FeIrNiGa intermetallic in F4̄3m
functional: SevenNet-0 (machine-learned potential)
remark: doubtful: the cell is unstable against strain in DFT
Voigt–Reuss–Hill shear modulus: 12.69 GPa
Hill-averaged Young's modulus: 37.30 GPa
C11: 202.3 GPa
C12: 200.5 GPa
C44: 38.18 GPa
νH: 0.469

AgZn2GaO4 in Aem2
functional: SevenNet-0 (machine-learned potential)
Voigt–Reuss–Hill shear modulus: 28.98 GPa
Hill-averaged Young's modulus: 80.12 GPa
max. Γ phonon freq. (computed cell): 588.9 cm^-1
total energy with respect to the I4̄2m-ordered phase: 33.61 meV/atom
νH: 0.382
polycrystalline longitudinal elastic wave velocity vl: 5.109 km s⁻¹

TiCo₄Pt intermetallic in F4̄3m
functional: EAM (force field)
Voigt–Reuss–Hill shear modulus: 74.65 GPa
Hill-averaged Young's modulus: 199.7 GPa
C11: 282.5 GPa
C12: 166.4 GPa
C44: 88.35 GPa
νH: 0.338

HfSc₃Ru₆Ni₂ intermetallic in R3m
functional: PET-OMat-S (machine-learned potential)
Voigt–Reuss–Hill shear modulus: 63.60 GPa
Hill-averaged Young's modulus: 171.3 GPa
C11: 285.5 GPa
C12: 179.8 GPa
C13: 111.9 GPa
C33: 300.5 GPa

BaFeIrO₆ (barium iron iridium oxide) in P312, external pressure of 1.5 GPa
functional: r²SCAN
remark: doubtful
Voigt–Reuss–Hill shear modulus: 41.04 GPa
Hill-averaged Young's modulus: 109.5 GPa
C11: 221.4 GPa
C12: 123.5 GPa
C13: 65.68 GPa
C33: 117.8 GPa

LaFe₂Pb intermetallic in P6₃/mmc
functional: r²SCAN
remark: doubtful
Voigt–Reuss–Hill shear modulus: 24.06 GPa
Hill-averaged Young's modulus: 64.31 GPa
C11: 129.6 GPa
C12: 91.43 GPa
C13: 28.60 GPa
C33: 80.44 GPa

AlAgPtY₃Mg₃ in P6̄
functional: MACE-MPA-0 (machine-learned potential)
Voigt–Reuss–Hill shear modulus: 25.37 GPa
Hill-averaged Young's modulus: 66.64 GPa
C11: 94.79 GPa
C12: 30.07 GPa
C13: 55.22 GPa
C33: 65.87 GPa

Li₂CdIn intermetallic in F4̄3m
functional: PET-OMAD-S (machine-learned potential)
Voigt–Reuss–Hill shear modulus: 21.02 GPa
Hill-averaged Young's modulus: 53.86 GPa
C11: 50.13 GPa
C12: 36.41 GPa
C44: 42.50 GPa
νH: 0.281

LiVPtHg intermetallic in F4̄3m, in the unit cell of LiVPtZn
functional: PET-OMat-S+D3(BJ) (machine-learned potential)
Voigt–Reuss–Hill shear modulus: 38.23 GPa
Hill-averaged Young's modulus: 109.9 GPa
C11: 302.8 GPa
C12: 284.9 GPa
C44: 89.04 GPa
νH: 0.437

Y2Sc2InN5 in C2
functional: MACE-MPA-0 (machine-learned potential)
Voigt–Reuss–Hill shear modulus: 118.5 GPa
Hill-averaged Young's modulus: 290.2 GPa
max. Γ phonon freq. (computed cell): 589.0 cm^-1
total energy with respect to the Imm2-ordered phase: -14.14 meV/atom
νH: 0.224
polycrystalline longitudinal elastic wave velocity vl: 7.626 km s⁻¹

TaV₂Cr₄Mo intermetallic in Pmmm
functional: MACE-MPA-0 (machine-learned potential)
Voigt–Reuss–Hill shear modulus: 80.47 GPa
Hill-averaged Young's modulus: 217.3 GPa
νH: 0.350
polycrystalline longitudinal elastic wave velocity vl: 6.207 km s⁻¹
transverse sound velocity vt of the polycrystalline aggregate: 2.982 km s⁻¹
Debye temperature from elastic wave velocities: 419.6 K

Hf₃Zr₃PtSb₂ (hafnium zirconium platinum antimonide) in P6̄2m
functional: PET-OMat-S (machine-learned potential)
Voigt–Reuss–Hill shear modulus: 46.04 GPa
Hill-averaged Young's modulus: 122.3 GPa
C11: 185.8 GPa
C12: 81.03 GPa
C13: 102.6 GPa
C33: 131.4 GPa

Sr4ZnCdSn4O2S12 in P-4, on the lattice of Sr4ZnCdGe4O2S12
functional: r²SCAN
Voigt–Reuss–Hill shear modulus: 20.43 GPa
Hill-averaged Young's modulus: 55.18 GPa
C11: 90.16 GPa
C12: 51.87 GPa
C13: 40.81 GPa

Sc4CoCu2Ga in R-3m
functional: PET-OMat-S (machine-learned potential)
Voigt–Reuss–Hill shear modulus: 38.32 GPa
Hill-averaged Young's modulus: 100.9 GPa
C11: 146.9 GPa
C12: 74.99 GPa
C13: 53.33 GPa
C33: 165.9 GPa

Sc₇Ni₂Te₂ (scandium nickel telluride) in Imm2
functional: SevenNet-l3i5 (machine-learned potential)
Voigt–Reuss–Hill shear modulus: 16.97 GPa
Hill-averaged Young's modulus: 47.07 GPa
νH: 0.387
polycrystalline longitudinal elastic wave velocity vl: 4.371 km s⁻¹
transverse sound velocity vt of the polycrystalline aggregate: 1.876 km s⁻¹
Debye temperature from elastic wave velocities: 226.9 K

LuBiO₃ (lutetium bismuth oxide) in R3c
functional: MACE-MPA-0 (machine-learned potential)
Voigt–Reuss–Hill shear modulus: 35.56 GPa
Hill-averaged Young's modulus: 93.37 GPa
C11: 144.4 GPa
C12: 74.61 GPa
C13: 45.64 GPa
C33: 132.6 GPa

AuAg2Sb4 in C2/m
functional: PET-OMAD-S (machine-learned potential)
Voigt–Reuss–Hill shear modulus: 7.42 GPa
Hill-averaged Young's modulus: 21.54 GPa
νH: 0.451
polycrystalline longitudinal elastic wave velocity vl: 3.029 km s⁻¹
transverse sound velocity vt of the polycrystalline aggregate: 0.903 km s⁻¹
Debye temperature from elastic wave velocities: 107.0 K

copper cadmium tin selenide in Ama2
functional: PET-OMAD-S (machine-learned potential)
Voigt–Reuss–Hill shear modulus: 15.05 GPa
Hill-averaged Young's modulus: 41.40 GPa
max. Γ phonon freq. (computed cell): 222.3 cm^-1
total energy with respect to the I4̄-ordered phase: 56.24 meV/atom
νH: 0.376
polycrystalline longitudinal elastic wave velocity vl: 3.604 km s⁻¹

C₅H₁₀N₁₀S₂ in P1̄
functional: rVV10
Voigt–Reuss–Hill shear modulus: 3.77 GPa
Hill-averaged Young's modulus: 10.01 GPa
νH: 0.328

Ag3Ru4 in R-3m
functional: PET-OMAD-S (machine-learned potential)
Voigt–Reuss–Hill shear modulus: 72.76 GPa
Hill-averaged Young's modulus: 193.0 GPa
C11: 361.1 GPa
C12: 152.1 GPa
C13: 98.90 GPa
C33: 275.4 GPa

CoPtNi₄ intermetallic in C2/m
functional: EAM (force field)
Voigt–Reuss–Hill shear modulus: 71.69 GPa
Hill-averaged Young's modulus: 191.7 GPa
νH: 0.337
polycrystalline longitudinal elastic wave velocity vl: 4.932 km s⁻¹
transverse sound velocity vt of the polycrystalline aggregate: 2.445 km s⁻¹
Debye temperature from elastic wave velocities: 364.3 K

PbCu₂O₃ (lead copper oxide) in Cmmm
functional: MACE-MPA-0 (machine-learned potential)
Voigt–Reuss–Hill shear modulus: 26.93 GPa
Hill-averaged Young's modulus: 72.75 GPa
νH: 0.351
polycrystalline longitudinal elastic wave velocity vl: 3.976 km s⁻¹
transverse sound velocity vt of the polycrystalline aggregate: 1.906 km s⁻¹
Debye temperature from elastic wave velocities: 263.0 K

Fr₃HBr₂ in P3̄m1
functional: GGA-PBEsol
Voigt–Reuss–Hill shear modulus: 5.27 GPa
Hill-averaged Young's modulus: 13.50 GPa
C11: 15.56 GPa
C12: 6.13 GPa
C13: 8.43 GPa

NbOBr₂I in C2
functional: MACE-MPA-0+D3(BJ) (machine-learned potential)
Voigt–Reuss–Hill shear modulus: 12.09 GPa
Hill-averaged Young's modulus: 29.57 GPa
νH: 0.223

gallium(II) bromide in C2/m
functional: rev-vdW-DF2
Voigt–Reuss–Hill shear modulus: 7.50 GPa
Hill-averaged Young's modulus: 18.85 GPa
total energy with respect to the Cm structure: 1.54 meV/atom
νH: 0.258

TiNb₂CoCu₆ intermetallic in P4mm
functional: PET-OMat-S (machine-learned potential)
Voigt–Reuss–Hill shear modulus: 32.81 GPa
Hill-averaged Young's modulus: 91.79 GPa
C11: 163.7 GPa
C12: 156.7 GPa
C13: 141.0 GPa
C33: 161.5 GPa

WFe₂Ni intermetallic in P4/mmm
functional: LDA
remark: doubtful
Voigt–Reuss–Hill shear modulus: 172.2 GPa
Hill-averaged Young's modulus: 439.0 GPa
C11: 500.2 GPa
C12: 206.9 GPa
C13: 263.7 GPa
C33: 453.6 GPa

CsGeH in P21/m
functional: PET-MAD-S 1.6 (machine-learned potential)
Voigt–Reuss–Hill shear modulus: 8.69 GPa
Hill-averaged Young's modulus: 21.39 GPa
νH: 0.231
polycrystalline longitudinal elastic wave velocity vl: 2.469 km s⁻¹
transverse sound velocity vt of the polycrystalline aggregate: 1.461 km s⁻¹
Debye temperature from elastic wave velocities: 158.5 K

Rb₃NiH₆ (rubidium nickel hydride) in Fm3̄m
functional: PET-OMat-S (machine-learned potential)
Voigt–Reuss–Hill shear modulus: 12.69 GPa
Hill-averaged Young's modulus: 30.93 GPa
C11: 38.98 GPa
C12: 8.01 GPa
C44: 11.11 GPa
νH: 0.219

MnFe₃Ni₁₂ intermetallic in P4/mmm
functional: PET-OMat-S (machine-learned potential)
Voigt–Reuss–Hill shear modulus: 94.21 GPa
Hill-averaged Young's modulus: 237.8 GPa
C11: 241.1 GPa
C12: 128.2 GPa
C13: 129.6 GPa
C33: 241.2 GPa

Ti₂Sn₃ intermetallic in Fdd2
functional: PET-OMat-S (machine-learned potential)
Voigt–Reuss–Hill shear modulus: 34.10 GPa
Hill-averaged Young's modulus: 88.94 GPa
νH: 0.304
polycrystalline longitudinal elastic wave velocity vl: 4.198 km s⁻¹
transverse sound velocity vt of the polycrystalline aggregate: 2.228 km s⁻¹
Debye temperature from elastic wave velocities: 265.2 K

Sc2MnCuPb4 in Amm2
functional: SevenNet-l3i5 (machine-learned potential)
Voigt–Reuss–Hill shear modulus: 14.98 GPa
Hill-averaged Young's modulus: 41.57 GPa
νH: 0.387
polycrystalline longitudinal elastic wave velocity vl: 2.919 km s⁻¹
transverse sound velocity vt of the polycrystalline aggregate: 1.252 km s⁻¹
Debye temperature from elastic wave velocities: 149.1 K